Formula & Case & Method & Remark & Result \\
\hline
regular Si-Si bond plus N near the Si$_{4}$O$_{5}$N$_{2}$-on-Si(001) interface & 0.1 Å into the a-Si$_{4}$O$_{5}$N$_{2}$ from interface 2 & r2SCAN & one site in one model; a lower state of another sort isn't counted; not checked against measurements & binding energy of N relative to a free N atom (positive if bound), charge state 0 before and after binding 5.77 eV; N detachment energy to a free atom (electron chemical potential at the Si valence band top, positive if bound) 5.77 eV; energy gained on binding a free nitrogen atom when the Fermi level lies at silicon mid-gap 5.77 eV \\
near-interfacial V_O defect with one N atom added, a-HfO$_{2}$ on a-In$_{2}$O$_{3}$ & 0.0 Å into the a-HfO$_{2}$ from interface 1 & HSE06 & one site in one model; a lower state of another sort isn't counted; a lower structure may be missing; the defect moves or rebonds away from this site; includes a wider rearrangement of the stack; its depth differs with its charge; not checked against measurements & energy gain on capture of a free N atom (positive if bound), Fermi level at the a-In$_{2}$O$_{3}$ valence band maximum 7.15 eV; E$_{bind}$ of N (isolated-atom reference, positive = stable against loss of the atom), E$_{F}$ at mid-gap of amorphous In$_{2}$O$_{3}$ 4.10 eV \\
near-interfacial V_O defect with one N atom added, a-Al$_{2}$O$_{3}$ on a-InGaZnO$_{4}$ & 6.6 Å into the a-InGaZnO$_{4}$ from interface 2 & HISS & one site in one model; includes a wider rearrangement of the stack; its depth differs with its charge; not checked against measurements & binding energy of N relative to a free N atom (positive if bound), charge state +1 before and after binding 2.43 eV \\
an O vacancy with added N near the interface of orthorhombic Hf0.5Zr0.5O2(100) on amorphous SiO2 & 0.7 Å into the orthorhombic Hf0.5Zr0.5O2 from interface 1 & HSE06 & one site in one model; a lower state of another sort isn't counted; the defect moves or rebonds away from this site; includes a wider rearrangement of the stack; its depth differs with its charge; not checked against measurements & binding energy (positive if bound) relative to a free N atom (Fermi level at the VBM of orthorhombic Hf0.5Zr0.5O2) 8.37 eV \\
V_O–N complex near the a-HfO$_{2}$/1L-MoS$_{2}$ interface & 1.1 Å into the a-HfO$_{2}$ from interface 1 & r2SCAN+rVV10 & one site in one model; the defect moves or rebonds away from this site; a lower structure may be missing; not checked against measurements & binding energy of N relative to a free N atom (positive if bound), charge state +2 before and after binding 1.88 eV; atomic N binding energy (positive if bound), E$_{F}$ at the VBM of single-layer MoS$_{2}$ 2.05 eV; E$_{b}$ (>0 bound, free N atom reference) at midgap E$_{F}$ in ML MoS$_{2}$ 2.59 eV; binding energy (positive if bound) relative to a free N atom, Fermi level at the CBM of monolayer MoS$_{2}$ 3.57 eV \\
O vacancy with added N near the interface of amorphous Al$_{2}$O$_{3}$ on SnO(001) & 1.1 Å into the a-Al$_{2}$O$_{3}$ from interface 1 & HISS & one site in one model; not checked against measurements & energy cost of removing the bound N as a free atom with the Fermi energy at the valence band edge E$_{v}$ of SnO 6.06 eV; E$_{bind}$(N) (isolated-atom reference, exothermic positive, E$_{F}$ at midgap of SnO) 6.26 eV; BE w.r.t. free N atom (positive = bound, E$_{F}$ at SnO CB edge) 6.46 eV \\
near-interfacial V_O defect with one N atom added, a-Al$_{2}$O$_{3}$ on a-In$_{3}$GaZn$_{2}$O$_{8}$ & 0.4 Å into the a-Al$_{2}$O$_{3}$ from interface 2 & HSE06 & one site in one model; a nearby site is lower; a lower state of another sort isn't counted; includes a wider rearrangement of the stack; a lower structure may be missing; an unsure charge correction; not checked against measurements & energy gain on capture of a free N atom (positive if bound), Fermi level at the a-In$_{3}$GaZn$_{2}$O$_{8}$ valence band maximum 7.16 eV; E$_{bind}$ of N (isolated-atom reference, positive = stable against loss of the atom), E$_{F}$ at mid-gap of amorphous In$_{3}$GaZn$_{2}$O$_{8}$ 3.77 eV \\
O vacancy with added N near the amorphous HfO$_{2}$/amorphous SiO$_{2}$ interface (model 2) & 1.0 Å into the a-HfO$_{2}$ from interface 1 & HSE06 & one site in one model; a lower structure may be missing; not checked against measurements & binding energy of N relative to a free N atom (positive if bound), charge state +2 before and after binding 2.16 eV; E$_{bind}$ of N (isolated-atom reference, positive = stable against loss of the atom), E$_{F}$ at mid-gap of amorphous HfO$_{2}$ 4.54 eV \\
near-interfacial V_O defect with one N atom added, a-La$_{2}$O$_{3}$ on a-SiO$_{2}$ & 1.8 Å into the a-La$_{2}$O$_{3}$ from interface 1 & HSE06 & one site in one model; a nearby site is lower; a lower state of another sort isn't counted; includes a wider rearrangement of the stack; not checked against measurements & binding energy of N relative to a free N atom (positive if bound), charge state +1 before and after binding 4.72 eV \\
an S vacancy with added N near the interface of amorphous SiO2 on monolayer MoS2 & 1.5 Å into the monolayer MoS2 from interface 1 & HISS & one site in one model; a nearby site is lower; a lower state of another sort isn't counted; includes a wider rearrangement of the stack; not checked against measurements & binding energy (positive if bound) relative to a free N atom, Fermi level at the CBM of monolayer MoS$_{2}$ 5.73 eV \\
V_S–N complex near the a-HfO$_{2}$/1L-WS$_{2}$ interface & 1.5 Å from interface 1 in monolayer WS$_{2}$ & HISS & one site in one model; not checked against measurements & binding energy of N relative to a free N atom (positive if bound), charge state 0 before and after binding 5.80 eV; binding energy of N relative to a free N atom (positive if bound), charge state -1 before and after binding 6.67 eV; atomic N binding energy (positive if bound), E$_{F}$ at the VBM of single-layer WS$_{2}$ 5.80 eV; E$_{b}$ (>0 bound, free N atom reference) at midgap E$_{F}$ in ML WS$_{2}$ 6.27 eV; binding energy (positive if bound) relative to a free N atom, Fermi level at the CBM of monolayer WS$_{2}$ 6.67 eV \\
ordinary C–C bond carrying an added N atom near the interface of SiO$_{2}$ on the polar surfaces of 4H-SiC (model 4) & 1.1 Å inside 4H-SiC from interface 1, SiO$_{2}$/4H-SiC on the (0001) Si face & r2SCAN & one site in one model; the defect moves or rebonds away from this site; not checked against measurements & binding energy of N relative to a free N atom (positive if bound), charge state +2 before and after binding 4.74 eV; binding energy of N relative to a free N atom (positive if bound), charge state -1 before and after binding 5.16 eV; energy released on binding a free N atom with the Fermi level at the bottom of the 4H-SiC conduction band 4.02 eV \\